Calculated properties

* monoclinic ZrO2 (P21/c), Cl on O's site next to Hf on Zr's site, charge 0, spin 1/2, on the O site with 3 Zr at a mean 2.09 Å, about C1 symmetry, nucleus: Zr with 7 O at 2.06 to 2.30 Å, 3.3 Å from the atom with the most spin: r2SCAN on HSE06 geometries (remark: hardly checked against measurements for such a metal; much of the isotropic part may be the PAW potential's error; the isotropic part is numerically unsure by about 3 MHz; the orbital term is left out, and may be large; the isotropic part lacks core polarization; in a test radical the isotropic part was over 25% off the all-electron value) ⁹¹Zr Fermi contact term A_iso 4.91 MHz